formula & system & theory & remark & result \\
\hline
(110) face of GaAs with no preadsorbed species & etch step *Ga + *AsH2 + HBr(g) → *Ga-Br + AsH3(g) (HBr turning AsH2 into AsH3; once the site has reacted with 2 HBr), 1.35 nm² surface cell & HSE06-D3(BJ)//r²SCAN+rVV10 & not checked against measurements & adsorption energy E$_{ads}$ before reaction (negative = exothermic) -0.75 eV; ΣE(isolated products) − ΣE(isolated reactants) -0.09 eV; reaction energy ΔE at the most favourable site found (isolated reactants to isolated products) -0.54 eV; energy of the adsorbed products relative to the separated reactants -1.31 eV \\
hydroxylated α-Al2O3(0001), with 15.3 bridging OH per nm² & reaction O-AlH2(NEtMe2)* + H2O → O-AlH(OH)(NEtMe2)* + H2 (co-reactant's ligand exchange; following O-H* + AlH3(NEtMe2) → O-AlH2(NEtMe2)* + H2; the grafted Al is bonded to one O and one OH of the surface), 1.37 nm² cell & ωB97M-V//r²SCAN+rVV10 & not checked against measurements & E$_{ads}$ before reaction (negative = bound) -0.67 eV \\
α-cristobalite SiO2(101) with 4.9 single silanols per nm² & reaction Sn-O-H* + SiH(NMe2)3 → Sn-O-SiH(NMe2)2* + HNMe2 (next cycle's ligand exchange; following O-H* + SnCl4 → O-SnCl3* + HCl and then O-SnCl3* + H2O → O-SnCl2(OH)* + HCl and then O-SnCl2(OH)* + H2O → O-SnCl(OH)2* + HCl and then O-SnCl(OH)2* + H2O → O-Sn(OH)3* + HCl; the grafted Sn is bonded to one O and one OH of the surface), 1.63 nm² cell & HSE06-D3(BJ)//r²SCAN+rVV10 & not checked against measurements; includes a rearrangement of the surface; the starting surface has a lower form & adsorption energy E$_{ads}$ of the reactant (negative = exothermic) -1.02 eV \\
bare Co(0001) facet & reaction SiH4 → SiH3* + H* (dissociative adsorption), 0.84 nm² surface cell & r²SCAN+rVV10 & not checked against measurements & E$_{ads}$ before reaction (negative = bound) -2.01 eV; reaction energy relative to the separated reactants -2.21 eV; best-site reaction energy, separated reactants to product (best of the sites found) -2.32 eV \\
OH/H-terminated Ge(100)-(2×1), one of each per dimer, with all OH groups on the same side of the dimer row & reaction O-H* + AlMe2(OiPr) → O-AlMe(OiPr)* + CH4 (first ligand exchange), 1.28 nm² surface cell & ωB97M-V//r²SCAN+rVV10 & not checked against measurements & E$_{ads}$ before reaction (negative = bound) -1.97 eV; energy change on going from the separated reactants to the separated products -2.05 eV; reaction energy ΔE, separated reactants → separated products, at the most favorable site found -2.69 eV; reaction energy ΔE, separated reactants → adsorbed products (before desorption) -2.26 eV; E$_{des}$ (product) 0.21 eV \\
(2×1)-reconstructed Si$_{0.5}$Ge$_{0.5}$(100) surface with each dimer atom terminated by one chlorine atom & etch step (*Ge)(*Si)GeCl2 + HCl(g) → (*Ge)GeCl3 + *SiH (HCl breaking the Ge-Si back bond; once the site has reacted with 1 HCl), Ge centre, initial d(Ge–Cl) = 2.17, 2.18 Å, d(Ge–Si) = 2.41 Å, d(Ge–Ge) = 2.45 Å, breaking the bond initially 2.41 Å long, 1.22 nm² cell & rev-vdW-DF2//r²SCAN+rVV10 & not checked against measurements; includes the strain of a crowded layer; one random arrangement of the alloy & adsorption energy E$_{ads}$ before reaction (negative = exothermic) -0.19 eV; reaction energy from separated reactants to product -0.39 eV \\
surface-fluorinated monoclinic HfO$_2$($\bar{1}$11) (F coverage: 18.3 atoms/nm²) & etch step HCl(g) → Cl (on 1 Hf) + H (on 1 O), with the surface's Hf-F and Hf-F formed, and O-Hf and Hf-F parted (HCl splitting its H-Cl bond, starting over Hf and O), 1.31 nm² surface cell & RPBE//r²SCAN+rVV10 & not checked against measurements; the surface is metastable, as it has a lower form & E$_{ads}$ before reaction (negative = bound) 0.25 eV; reaction energy from the separated reactants to the product 1.49 eV \\
clean In-adatom InN(0001)-(2×2) surface & reaction N2H4(g) → N2H3* + H* (dissociative adsorption; N2H3 goes to the In rest atom and H to the In adatom) at an adatom and the nearest rest atom (bare In and bare In), 1.30 nm² surface cell & HSE06-D3(BJ)//r²SCAN+rVV10 & not checked against measurements; a structure isn't fully relaxed; its electronic state is in doubt; the surface has already gained unpaired spins & E$_{ads}$ before reaction (negative = bound) -1.67 eV \\